Computed values

At the MACE-MPA-0 (machine-learned potential) level, tetragonal Zr2FeCo (No. 123) shows a compression modulus of 127 GPa.
At the PBEsol level, ZrTi3B2 (Cm) shows a N(E) within ~0.4 eV of EF of 0.844 states/eV per atom.